Computed values

r2SCAN on HSE06 geometries predicts that Al on Si's site next to interstitial H in ZrSiO4 (I41/amd) (charge +1, spin 1/2, about C1 symmetry, nucleus: O with 1 Al at 1.81 Å and 2 Zr at 2.23 to 2.34 Å, with the most spin) (remark: in a test radical the isotropic part was over 25% off the all-electron value) has a ¹⁷O Fermi contact term of -83.1 MHz and an A$_{dip}$(¹⁷O) (A∥ = A$_{iso}$ + 2A_dip) of -104 MHz. r2SCAN+rVV10 on r2SCAN geometries gives an additional Sn atom in carbon-doped oxide (SiCOH) with one methyl per Si atom (averaged over cells with only the lowest-energy site of each counted) (remark: not checked against measurements; the glass is a bond-switching model) a (+1/+2) defect level above the top of the valence band of 1.62 eV and a (0/+1) defect level above the top of the valence band of 2.41 eV. r2SCAN+rVV10//rev-vdW-DF2 gives the reaction CH3CH2CH2CH2* → CH3CH2CH2CH* + H* on Si-terminated ZrSi2(021) (axes c < a < b) (remark: the same calculation in rev-vdW-DF2 missed its lab check) an intrinsic activation energy of the surface step, from the adsorbed reactant of 1.15 eV. PBEsol on HSE06 geometries predicts that the Be-Li pair (Be$_\text{Ga}$–Li$_\text{i}$) in monoclinic Ga$_{2}$O$_{3}$ (charge +1, spin 1/2, on the Ga site with 4 O at a mean 1.84 Å, about Cs symmetry, nucleus: Ga with 5 O at 1.82 to 1.99 Å and 1 Li at 2.36 Å, 2.35 Å from the atom with the most spin) (remark: the isotropic part lacks core polarization) has a ⁶⁹Ga isotropic hyperfine coupling of -48.6 MHz and a Ga-69 dipolar hyperfine constant A$_{dip}$ (A∥ = A$_{iso}$ + 2A_dip) of 1.34 MHz. binary-encounter-Bethe (BEB) theory on G0W0 levels//ωB97X-D3(BJ) predicts that gaseous In(NH3) (name: ammineindium) (remark: not checked against measurements) has an electron-impact total ionization cross section (TICS) at 50 eV of 9.42 Å², an electron-impact total ionization cross section (TICS) at 70 eV of 9.37 Å², an electron-impact total ionization cross section (TICS) at 100 eV of 8.80 Å², an electron-impact total ionization cross section (TICS) at 200 eV of 6.88 Å², an electron-impact total ionization cross section (TICS) at 500 eV of 4.11 Å² and an electron-impact total ionization cross section (TICS) at 1000 eV of 2.53 Å². r2SCAN gives an O atom (bonded to 2 In and 2 Zn at 2.00 to 2.27 Å) in amorphous phase of In-Ga-Zn-O with 3:1:1 cation stoichiometry (non-defective cell, melt-quench realization 5) (remark: such values missed their lab check; a learned potential made the glass) a C_Q (e²qQ/h) of ¹⁷O of 2.84 MHz and a quadrupolar asymmetry of 0.79. r2SCAN+rVV10 gives a surface As atom (bonded to 3 In, and to Hf of the adsorbate; 0.4 Å below the adsorbate-free surface's top heavy atom) beside the adsorbed product of the step HfCl4 → HfCl3* + Cl* on InAs(110) (clean surface) (adsorbed at an areal density of 0.64/nm²) (remark: the product may have lower forms) a minimum bond distance r$_{min}$(As–In) of 2.66 angstrom, a longest As–In bond length of 2.77 angstrom and a d(As–Hf_ads) of 2.57 angstrom. r2SCAN on HSE06 geometries predicts that the Be-Fe pair (Be$_\text{Ga}$–Fe$_\text{Ga}$) in GaN (charge -1, spin 5/2, about C1 symmetry, nucleus: Be with 4 N at 1.82 to 1.84 Å, part of the defect, 3.13 Å from the atom with the most spin) has a ⁹Be isotropic hyperfine interaction constant a of -0.44 MHz, an axial hyperfine constant (A∥ − a$_{iso}$)/2 of the ⁹Be nucleus of -0.35 MHz, a C$_{Q}$(⁹Be) of -0.06 MHz and a spin-up minus spin-down electron count in the atom's Voronoi cell of 0.013 electrons. r2SCAN+rVV10 gives the band of the antisymmetric N-C stretch of CH2 bonded to C and N (mixed with the rock of CH3 bonded to C; rock of CH2 bonded to C and N; 6 modes per cell) at the reacting site after the step Si-H* + Hf(NEt2)4 → Si-Hf(NEt2)3* + HNEt2 on hydrogen-terminated silicon (100)-(2×1) with one hydrogen atom at each end of every dimer (cell area 1.2 nm²) (remark: the product may have lower forms) a bond length averaged over the stretching bonds of 1.453 angstrom, a Cartesian spring constant between the bonded atoms along the internuclear axis of 18.7 eV/Å² and a contribution of the assigned motion to the band of 35 %. r2SCAN+rVV10//rev-vdW-DF2 predicts that Mo(PF$_{3}$)$_{6}$ on NH-precovered Mo(110) (6.8 NH/nm²) (surface cell area 1.75 nm²) (remark: the same calculation in rev-vdW-DF2 missed its lab check on clean surfaces) has an adsorption energy E$_{ads}$ (negative = bound) of -0.72 eV and a ΔE$_{ads}$ relative to the clean surface (positive = weaker adsorption) of -0.06 eV. ωB97M-V/C-PCM//B3LYP-D4 gives Y-O bond breaking by H$_{3}$PO$_{4}$(aq) in Y$_{2}$O$_{3}$ modeled as an YCl$_{2}$(H$_{2}$O)-OY(OH)$_{2}$(H$_{2}$O) cluster (3 additional explicit water molecules, 1 M etchant, alternative to the lowest pathway found, incoming group binds to the metal first) (remark: this method missed its lab check; the metal has fewer neighbors than in many solids, so may react far more easily than its film; the metal may hold too few waters; ωB97M-V's barriers on metals are below measured ones; forms with a further bridge, which can be much lower, were left out) a Gibbs energy of activation at 25 °C taken as the largest increase from the reactants or any preceding minimum of 71.7 kJ/mol. LAK on r2SCAN geometries predicts that a Ga atom (bonded to 4 O; 3.91 Å from the defect) at an O vacancy holding one H (charge +1; as H on metal; the missing O was bonded to 1 In and 2 Ga; nearest metals Ga at 1.9 Å, In at 2.2 Å, Ga at 2.3 Å, Ga at 3.1 Å and Ga at 3.7 Å) in amorphous In-Ga oxide (In:Ga = 1:2) (remark: such values missed their lab check; a learned potential made the glass) has a C_Q(⁷¹Ga) of 10.2 MHz. ωB97M-V//r2SCAN+rVV10 predicts that the etch step SOCl2(g) → Cl (on 2 Hf) + SOCl (on 2 Hf and 1 O), with the surface's Hf-O parted (SOCl2 breaking its S-Cl bond) on bare monoclinic HfO2(001) (1.06 nm² cell) (remark: not checked against measurements; the surface is metastable, as it has a lower form) has an adsorption energy before reaction (negative if bound) of -1.46 eV and a reaction energy ΔE$_{r}$ from the isolated reactants to the product of -3.50 eV. HSE06 on r2SCAN+rVV10 geometries gives Hf$_{0.5}$Zr$_{0.5}$O$_{2}$ in the polar orthorhombic Pca2_1 structure with Se substituted on 1.56% of the anion sites (σ = 0, Hf$_{16}$Zr$_{16}$O$_{63}$Se SQS (one configuration), homogeneous P reversal through Pbcm, O anions traversing the metal planes) a computed bandgap energy (at the transition state) of 4.37 eV. r2SCAN gives Ge diffusion via vacancies in hexagonal NbN (No. 187) (occupying the Nb lattice site, associated with a missing Nb atom) (remark: not checked against measurements; activation energies built on it missed their lab check) a migration energy in the (001) plane of 2.41 eV, an upper-bound activation energy for migration in three dimensions of 3.57 eV and an E$_{saddle}$,max (solute hops) − E$_{min}$ (solute–vacancy pair) of 0.24 eV. ωB97X-D3(BJ) gives the reactant-side complex (gas-phase protolysis, VCl$_{4}$ + CH$_{3}$OH → V(CH$_{3}$O)Cl$_{3}$ + HCl) (S = 1/2) a V–Cl distance (bond broken in the reaction) of 2.17 angstrom, a V-Cl MBO (bond broken on reaction) of 1.08, a H–O distance (bond broken in the reaction) of 0.97 angstrom, a H-O MBO (bond broken on reaction) of 0.94, a V–O distance (bond formed in the reaction) of 2.17 angstrom and a bond order (Mayer) of the V–O bond formed on going from reactants to products of 0.34. binary-encounter-Bethe (BEB) theory on G0W0 levels//ωB97X-D3(BJ) gives gaseous Te(NMe2) (name: (dimethylamido)tellurium) (remark: not checked against measurements) an electron-impact total ionization cross section (TICS) at 50 eV of 14.1 Å², an electron-impact total ionization cross section (TICS) at 70 eV of 14.3 Å², an electron-impact total ionization cross section (TICS) at 100 eV of 13.4 Å², an electron-impact total ionization cross section (TICS) at 200 eV of 10.2 Å², an electron-impact total ionization cross section (TICS) at 500 eV of 5.77 Å² and an electron-impact total ionization cross section (TICS) at 1000 eV of 3.45 Å². HISS gives the N-Zn pair (N$_\text{O}$–Zn$_\text{Ga}$) in monoclinic ZnGaInO$_{4}$ (No. 10) (ordered-cation cell, O site, neighbours 1 Ga + 3 In, d$_{avg}$ = 2.15 Å, M = 1 μB (q = +3), M = 2 μB (q = +2), metastable at q = +2) (remark: it has rearranged away from the named sites; an unsure charge correction; such values missed their lab check) an optical ionization energy (vertical) for electron detrapping from charge +2 of 1.74 eV and an E$_{em}$ for hole capture at q = +2 (vertical, if radiative) of 2.30 eV. harmonic transition-state theory on optB88-vdW//rev-vdW-DF2 gives CHCCCHCHO* → CHCCCHCO* + H* on Rh(100) (remark: the same calculation in rev-vdW-DF2 missed its lab check on barriers) a log10 k$_{fwd}$ (s⁻¹) at 200 °C of 9.3, a log10 k$_{fwd}$ (s⁻¹) at 300 °C of 10.0, a log10 k$_{fwd}$ (s⁻¹) at 400 °C of 10.4 and a lg(k$_{rev}$/s⁻¹) at 300 °C, site-normalised, unit coverages of 5.7. r2SCAN with HSE06 band edges gives a Pt interstitial defect in Al$_{2}$MgO$_{4}$ spinel (No. 227) (best-case growth conditions for incorporation, μ_Pt = 0 eV with the elemental standard state as zero) (remark: a lower state may be missing; the guest may have taken a host atom's site; not checked against measurements) a defect formation energy at the valence band maximum (q = -2) of 19.69 eV. optB88-vdW on rev-vdW-DF2 geometries gives an ordered monolayer of the carboxylic acid C7HF5O2 (R-COOH → RCOO* + ½ H2, R = pentafluorophenyl) on Ru(0001) (clean surface) (3.17 molecules per square nanometre, with 2 in the computational cell) (remark: not checked against measurements; noisy by about 0.05 eV) a work function of the surface without the monolayer of 5.33 eV. HSE06-D3(BJ)//r2SCAN+rVV10 predicts that the reaction Cr* + TiF4(g) → [1 Ti in Cr's place, with 1 F adsorbed]* + CrF3(g) at a top Cr atom (originally bonded to 5 O) on Cr$_{2}$O$_{3}$(01$\bar{1}$2) at zero adsorbate coverage (1.32 nm² surface cell) (remark: not checked against measurements) has an energy of reaction for the conversion of 0.66 eV. ωB97M-V//ωB97X-D3(BJ) gives the gas-phase dissociative electron attachment e⁻ + Cr(CO)5(CNMe) → Cr(CO)4(CNMe)⁻ + CO (CNMe: methyl isocyanide) (remark: not checked against measurements; the double hybrid and the other functionals disagree) a thermodynamic energy threshold E$_{thr}$ at 0 K of 0.27 eV. transition-state theory on rev-vdW-DF2//r2SCAN+rVV10 gives the etch step *AuF + *F → AuF2(g) (the Au is an adatom, and takes F from the terrace) on Au(111) with 3.4 F per nm² on its terrace (1.16 nm² cell) (remark: not checked against measurements; the products lie above the transition state) a base-10 logarithm of the forward rate constant in s⁻¹ at 25 °C, with an intermediate as the initial state of 7.9, a base-10 logarithm of the forward rate constant in s⁻¹ at 250 °C, with an intermediate as the initial state of 10.0 and a base-10 logarithm of the forward rate constant in s⁻¹ at 600 °C, with an intermediate as the initial state of 11.0. RPBE on r2SCAN geometries gives Au migration by the vacancy mechanism in RuSi (Pm-3m) (on Si's site, paired with a vacancy of Si) (remark: not checked against measurements; may not be converged with the cell's size) an E$_{b}$(solute–vacancy), with E$_{b}$ > 0 for attraction of -0.05 eV. harmonic transition-state theory on RPBE//rev-vdW-DF2 gives the reaction Ru(Me-amd)* → Ru* + Me-amd* on Al/Ru-terminated RuAl(110) (Me-amd: N,N'-dimethylacetamidinate) a log10 k$_{fwd}$ (s⁻¹) at 200 °C of -1.0, a log10 k$_{fwd}$ (s⁻¹) at 300 °C of 1.1, a log10 k$_{fwd}$ (s⁻¹) at 400 °C of 2.6 and a lg(k$_{rev}$/s⁻¹) at 300 °C, site-normalised, unit coverages of 7.3. r2SCAN-D4//ωB97X-D3(BJ) predicts that the gas-phase reaction Rh(C5H5)(C4H6) + HI → Rh(CH$_{2}$CHCHCH$_{2}$)I + C5H6 (remark: the same calculation in ωB97M-V missed its lab check on activation energies; the saddle lies below the separated products) has a 298 K activation enthalpy for the singlet channel measured from the separated-reactant asymptote of 45.1 kJ/mol. rev-vdW-DF2//r2SCAN+rVV10 gives the etch reaction SnF4(s) + Hacnac(g) → SnF3(acnac)(g) + HF(g) (acnac = 4-iminopent-2-en-2-olate) of bulk SnF4 (I4/mmm) (remark: only r2SCAN+rVV10 has a lab check's verdict) an overall reaction energy per removed atom of 0.91 eV. RPBE predicts that the C-C pair (C$_\text{S}$–C$_\text{S}$) in tungstenite (WS$_{2}$) (No. 194) (2H phase, experimental lattice parameters, charge state -1, D$_{3h}$ symmetry) has a C–C bond length at the defect of 1.780 angstrom. HSE06 + transition-state theory with r2SCAN prefactors gives H interstitial in amorphous In-Sn-Zn-O (In:Sn:Zn = 1:1:1) (number of atoms: 150, sample index: 4) (remark: a learned potential made the glass; the activation energy is too high, to judge by measurements on In-Ga-Zn oxides) a lg(D / cm² s⁻¹) at 100 °C for q = +1 of -18.9, a lg(D / cm² s⁻¹) at 200 °C for q = +1 of -15.1, a lg(D / cm² s⁻¹) at 300 °C for q = +1 of -12.7 and a lg(D / cm² s⁻¹) at 400 °C for q = +1 of -10.9. ωB97M-V/SMD//B3LYP-D4 predicts that the breaking of the silicon-silicon bond in Si(SiH$_{3}$)(OH)$_{2}$-SiH$_{3}$ (a molecular model of silicon) by HF under aqueous conditions (plus 4 explicit H2O, etchant conc. 1 M, proceeding associatively) (remark: this method missed its lab check; the change with temperature is unreliable) has a Gibbs energy of activation at 80 °C taken as the largest increase from the reactants or any preceding minimum of 79.0 kJ/mol and a log10 k (Eyring, per bond, k in s⁻¹, 80 °C, 1 M etchant) of 1.2. r2SCAN+rVV10 on r2SCAN geometries gives cleavage along a (10$\bar{1}$0) plane doped with P at N sites in hexagonal TaN (No. 187) (WC prototype, P coverage 2.95 nm⁻², i.e. 1 P per 4 primitive in-plane cells, charge-neutral supercell, cut through an interplanar gap of 1.70 Å, one face N-terminated and the other Ta-terminated) (remark: not checked against measurements; r2SCAN probably overstates the clean faces' magnetism; the clean faces are a reconstruction, which may need heat to form) a change in relaxed work of separation per P atom (bulk-to-surface segregation energy, negative if embrittling) of -2.17 eV, a relative change in relaxed work of separation with respect to the pure crystal of -20.7 % and a relaxed work of separation W$_{sep}$ (both surfaces combined) of 3.91 J/m².